DFT results

cubic OsSi (Pm-3m), freestanding (111) thin film (t = 1.78 nm), 21-layer slab, Si-terminated on both sides; r²SCAN; N(E_F): 0.168 states/(eV atom)